With r²SCAN+rVV10, we obtain for KGd3O2NI3 (Fmmm) a net magnetic moment μ of 0.00 μB/atom. With r²SCAN+rVV10, we obtain for Ba3SrAg8Si4S16 (F222, orthorhombic) a calculated density of 4.61 g/cm3, a formation energy ΔE_cp relative to the most competing phases of 0 meV/atom and a crystal binding energy relative to isolated atoms of 4.25 eV per atom. With r²SCAN, we obtain for Ba4Sr(O2)5 (I4/m, tetragonal) a net magnetic moment μ of 0.00 μB/atom. With r²SCAN, we obtain for Ag5Ga6O12 (I-4, tetragonal) a bulk modulus of 97 GPa. With GGA-PBEsol, we obtain for a (0 0 1)-oriented BaPdCd surface (P4/nmm, tetragonal) an E_surf of 0.30 J m⁻². With r²SCAN, we obtain for Ho2Sc3Se6 (C2/m, monoclinic) (remark: 4f moments left out) a net magnetic moment μ of 0.00 μB/atom. With r²SCAN, we obtain for In2Ti4N3 (R-3m, rhombohedral) (no spin) a formation energy of -1.39 eV per atom. With r²SCAN, we obtain for RhBe4Ga (F-43m, cubic) a net magnetic moment μ of 0.00 μB/atom.